According to r2SCAN+rVV10, SrLaMnAlO6 (P63/mmc) has a maximum local moment m_max of 2.36 μB, a J_s of 0.00 T and an E(lowest non-FM order) − E(FM) of -17 meV per magnetic atom.

At the r2SCAN+U level, CoGeTeO6 (Cm) shows a maximum local moment m_max of 2.59 μB, a J_s of 0.00 T and an E(lowest non-FM order) − E(FM) of -5 meV per magnetic atom.

At the HSE06 level, V3(BO3)2 (Pnnm) shows a maximum local moment m_max of 2.25 μB, a J_s of 0.00 T and an E(lowest non-FM order) − E(FM) of -88 meV per magnetic atom.

According to r2SCAN+rVV10, Sn5Ni25CsTe10 (P4/m) (remark: the magnetic order is undecided) has a maximum local moment m_max of 0.14 μB, a J_s of 0.04 T, a magnitude of the spin polarisation P at the Fermi energy of 6 % and an E(lowest non-FM order) − E(FM) of 2 meV per magnetic atom.

According to r2SCAN, Ni2CrWP4 (Pmmn) has a maximum local moment m_max of 1.50 μB, a J_s of 0.00 T, a magnitude of the spin polarisation P at the Fermi energy of 0.00 % and an E(lowest non-FM order) − E(FM) of -12.3 meV per magnetic atom.

According to HSE06, Gd12YCu3O24 (P-1) (remark: the magnetic order is undecided) has a maximum local moment m_max of 6.87 μB, a J_s of 0.00 T and an E(lowest non-FM order) − E(FM) of -2 meV per magnetic atom.

At the r2SCAN+U level, cryolite-type CuNa3F6 (remark: the magnetic order is undecided) shows a maximum local moment m_max of 1.23 μB, a J_s of 0.20 T and an E(lowest non-FM order) − E(FM) of 0.0 meV per magnetic atom.

According to r2SCAN, Ta4RuN3 (P-6m2) (remark: the magnetic order is undecided) has a maximum local moment m_max of 0.06 μB, a J_s of 0.00 T, a magnitude of the spin polarisation P at the Fermi energy of 0.00 % and an E(lowest non-FM order) − E(FM) of 0.0 meV per magnetic atom.